| Compound | Space group | Method | Result |
|---|---|---|---|
| ReHgO4 | P2_1/c | r2SCAN+rVV10 | Vzz(Hg) -37.1 ×10²¹ V/m²; Hg-site field-gradient asymmetry parameter 0.17; magnitude of CQ(Hg) 347 MHz; highest Hg NQR frequency 174 MHz; Re-site field-gradient asymmetry parameter 0.85 |
| Zn4PtY5 | P4/mmm | r²SCAN | Vzz(Pt) -6.70 ×10²¹ V/m²; Pt-site field-gradient asymmetry parameter 0.00 |
| Ir4TaMg3 | P4/mmm | r²SCAN | Vzz(Ir) -3.03 ×10²¹ V/m²; Ir-site field-gradient asymmetry parameter 0.45 |
| PtPdZr4 | P4/mcc | r²SCAN | Vzz(Pt) -11.6 ×10²¹ V/m²; Pt-site field-gradient asymmetry parameter 0.00 |
| BaAgAu2Sn | I-4m2 | r²SCAN | Vzz(Au) 19.9 ×10²¹ V/m²; Au-site field-gradient asymmetry parameter 0.86; magnitude of CQ(Au) 263 MHz; highest Au NQR frequency 147 MHz |
| InLa12Ge5 | Immm | r²SCAN | Vzz(In) -7.40 ×10²¹ V/m²; In-site field-gradient asymmetry parameter 0.85; magnitude of CQ(In) 138 MHz; highest In NQR frequency 21.6 MHz |
| AuYCaS3 | Cmcm | r²SCAN | Vzz(Au) 14.7 ×10²¹ V/m²; Au-site field-gradient asymmetry parameter 0.78; magnitude of CQ(Au) 195 MHz; highest Au NQR frequency 107 MHz |
| Au2Pd2Nb | C2/m | r²SCAN | Vzz(Au) -6.02 ×10²¹ V/m²; Au-site field-gradient asymmetry parameter 0.80; magnitude of CQ(Au) 79.6 MHz; highest Au NQR frequency 43.8 MHz |
| Al3PtPd2Hf3 | P-6 | r²SCAN | Vzz(Pt) 9.57 ×10²¹ V/m²; Pt-site field-gradient asymmetry parameter 0.00 |
| Au3PtBa7 | Cm | r²SCAN | Vzz(Pt) 13.0 ×10²¹ V/m²; Pt-site field-gradient asymmetry parameter 0.39 |
| Ir2SnNa2S6 | C2/m | r²SCAN | Vzz(Ir) 6.66 ×10²¹ V/m²; Ir-site field-gradient asymmetry parameter 0.33; magnitude of CQ(Ir) 131 MHz; highest Ir NQR frequency 66.9 MHz |
| Ir2InTe3 | P-3m1 | r2SCAN+rVV10 | Vzz(In) -0.06 ×10²¹ V/m²; magnitude of CQ(In) 1.03 MHz; highest In NQR frequency 0.172 MHz |